First-principles data

Within r2SCAN+rVV10 with HSE06 band edges, a PtSSe/SiH van der Waals heterostructure (remark: this method failed a lab check: barrier for holes) is found to have a valence band discontinuity ΔE_v (positive if higher in SiH) of 0.442 eV. Within r2SCAN+rVV10 with HSE06 band edges, MoTe2 on PtSeS (remark: this method failed a lab check: barrier for holes) is found to have a valence band discontinuity ΔE_v (positive if higher in PtSeS) of -1.442 eV. Within r2SCAN+rVV10 with HSE06 band edges, a PbI2/MoO3 van der Waals heterostructure (remark: unreliable, as it has next to no gap; this method failed a lab check: barrier for holes) is found to have a valence band discontinuity ΔE_v (positive if higher in MoO3) of -2.388 eV. Within r2SCAN+rVV10 with HSE06 band edges, a SnS2/phosphorene van der Waals heterostructure (remark: unreliable, as it has next to no gap; this method failed a lab check: barrier for holes) is found to have a valence band discontinuity ΔE_v (positive if higher in phosphorene) of 1.836 eV. Within r2SCAN+rVV10 with HSE06 band edges, ZrSe2 on SnS2 (remark: this method failed a lab check: barrier for holes) is found to have a valence band discontinuity ΔE_v (positive if higher in SnS2) of -1.379 eV. CdI2 on HfSe2 was studied in r2SCAN+rVV10 with HSE06 band edges (remark: this method failed a lab check: barrier for holes), where its valence band discontinuity ΔE_v (positive if higher in HfSe2) equals 0.798 eV. a MoxW1−xS2 (x = 0.25)/ZrSSe van der Waals heterostructure was studied in r2SCAN+rVV10 with HSE06 band edges (remark: this method failed a lab check: barrier for holes), where its valence band discontinuity ΔE_v (positive if higher in ZrSSe) equals -0.335 eV. Within r2SCAN+rVV10 with HSE06 band edges, a MoxW1−xSe2 (x = 0.75)/MoSe2 van der Waals heterostructure (remark: this method failed a lab check: barrier for holes) is found to have a valence band discontinuity ΔE_v (positive if higher in MoSe2) of -0.102 eV. Within r2SCAN+rVV10 with HSE06 band edges, GaS on phosphorene (remark: this method failed a lab check: barrier for holes) is found to have a valence band discontinuity ΔE_v (positive if higher in phosphorene) of 1.424 eV. Within r2SCAN+rVV10 with HSE06 band edges, a SnSb2Te4/Sb2Te2Se van der Waals heterostructure (remark: this method failed a lab check: barrier for holes) is found to have a valence band discontinuity ΔE_v (positive if higher in Sb2Te2Se) of -0.102 eV. Within r2SCAN+rVV10 with HSE06 band edges, a MoSe2/PtSe2 van der Waals heterostructure (remark: this method failed a lab check: barrier for holes) is found to have a valence band discontinuity ΔE_v (positive if higher in PtSe2) of -0.194 eV. Within r2SCAN+rVV10 with HSE06 band edges, a Bi2Te3/PbI2 van der Waals heterostructure (remark: this method failed a lab check: barrier for holes) is found to have a valence band discontinuity ΔE_v (positive if higher in PbI2) of -1.194 eV.